DFT results

[HSE06] zircon-type ZrSiO4, Ar interstitial (Ar_{i}) (remark: this charge state isn't settled): shortest Ar–O bond length, q = 0 = 2.32 Å, shortest Ar–O bond length, q = -1 = 2.36 Å, shortest Ar–O bond length, q = -2 = 2.35 Å
[HSE06] ZnO, Ar interstitial (Ar_{i}): shortest Ar–O bond length, q = +1 = 2.18 Å, shortest Ar–Zn bond length, q = 0 = 2.23 Å